Formula & Symmetry & System & Functional & Result \\
\hline
AgMg$_2$GaSe$_4$ & I$\bar{4}$2m, no. 121 & (211)-oriented surface & r²SCAN & E$_{surf}$ 0.57 J/m² \\
Y2AuSn & Amm2 & - & r²SCAN & magnetization M 0.00 Bohr magnetons per atom \\